Within r2SCAN on r2SCAN+rVV10 geometries, a surface Ti atom (bonded to 5 O, and to O of the adsorbate; 0.7 Å below the adsorbate-free surface's top heavy atom) beside intact adsorbed H2O on bare anatase-phase TiO2 (101) substrate (at a coverage of 0.86/nm²) is found to have a Q_Bader of Ti (ground state) of 2.30 e and a QTAIM charge of Ti in the presence of the core hole, including the hole's charge of 2.10 e.